DFT results

compound & method & Zr-H distance (new bond in the first product) [Å] & Zr-H Mayer bond order (new bond in the first product) & Hirshfeld charge on the Zr in the first product [e] & H-F distance (new bond in the second product) [Å] & H-F Mayer bond order (new bond in the second product) \\
\hline
the gas-phase protolysis ZrH2F2 + H2 → ZrH3F + HF & ωB97X-D3(BJ) & 1.85 & 0.96 & 0.79 & 0.93 & 0.97 \\